Computed values

- O₂ adsorbed on α-cristobalite SiO₂(101) with 4.9 Si-H per nm², coverage 0.61 per nm², reacted: O2H (with H from the surface, on Si): ωB97M-V//r²SCAN+rVV10 (remark: not checked against measurements; other products may be lower) reactive adsorption energy from the gas (negative if exothermic) -2.55 eV